Calculations on a N interstitial in rhombohedral BaO₃Ti with r²SCAN yield a minimum N–O interatomic distance in charge state +5 of 1.26 angstrom, a minimum N–O interatomic distance in charge state +3 of 1.28 angstrom, a minimum N–O interatomic distance in charge state +2 of 1.37 angstrom, a minimum N–O interatomic distance in charge state 0 of 1.31 angstrom and a minimum N–O interatomic distance in charge state -1 of 1.38 angstrom.